Computed values

* Ca2PdSb2 (calcium palladium antimonide) [C2/m, no. 12]: r²SCAN+rVV10 mean Bader basin volume (Ca) 14.9 Å³, mean Bader basin volume (Pd) 24.9 Å³, mean Bader basin volume (Sb) 36.3 Å³
* Li2Cd5O5 (lithium cadmium oxide) [C2/m, no. 12]: r²SCAN mean Bader charge (Li) 0.89 e, mean Bader charge (Cd) 0.97 e, mean Bader charge (O) -1.32 e